First-principles data

Formula & Case & Functional & Remark & Core-level C 1s binding energy (from the vacuum level of the adsorbate-free surface, calibrated to one measured line) [eV] & Core-level C 1s binding-energy shift (relative to the substrate's own line) [eV] & Initial-state part of the C 1s shift (relative to the substrate's own line) [eV] & Final-state (screening) part of the C 1s shift (relative to the substrate's own line) [eV] \\
\hline
non-passivated (112̄0) surface of 4H-SiC & C atom (bonded to 3 H and N; the higher in binding energy of 2 such) of intact adsorbed SiMe3(NMe2), surface concentration Γ = 0.93 nm⁻² & r2SCAN ΔSCF on r2SCAN+rVV10 geometries & its lab check passed, but had no case like this; at best metastable, as a reacted form is lower & 291.31 & 3.50 & 2.06 & 1.44 \\